First-principles data

Task: estimate the r2SCAN+rVV10 result for LiEuBr4 [I41/a].
Answer: DOS at the Fermi level 0.61 per eV per atom